DFT results

With PBE+D3(BJ), we obtain for the Sc_Mo defect in TiMoSe4 (No. 187) (on 1 of 4 sublattice sites) a density of states within about 0.4 eV of the Fermi level of 0.563 states/eV per atom.